First-principles data

Q: What does HSE06 give for Y4AuZn (P4/mmm) (remark: doubtful: it includes the strain energy of another functional's geometry)?
A: The formation energy is -0.4 eV per atom.

Q: What does WC give for the silver gallium telluride Ag₃GaTe₄ (I-42m, no. 121) (remark: doubtful: it includes the strain energy of another functional's geometry)?
A: The formation energy is -0.1 eV per atom.

Task: estimate the r2SCAN+rVV10 result for the zirconium nickel silicide ZrNiSi₂ (Cmcm, no. 63).
Answer: formation energy -0.8 eV per atom

Q: What does r2SCAN+D3(BJ) give for LaCdGa intermetallic (P6₃/mmc, no. 194)?
A: The formation energy is -0.6 eV per atom.

Task: estimate the r2SCAN+rVV10+SOC result for ordered In₀.₆₂₅Al₀.₃₇₅P₀.₅Sb₀.₅ (R3m, no. 160) (remark: doubtful: it includes the strain energy of another functional's geometry).
Answer: formation energy -0.3 eV per atom

Task: estimate the PET-OMat-S (machine-learned potential) result for LuCo (R-3m).
Answer: formation energy 0.1 eV per atom

Task: estimate the PBEsol result for the chromium selenide Cr₅Se₄ (I4/m, no. 87).
Answer: formation energy -0.3 eV per atom

Task: estimate the PBEsol result for the calcium bismuth oxide Ca₇Bi₃O₂ (I4/mmm, no. 139).
Answer: formation energy -1.6 eV per atom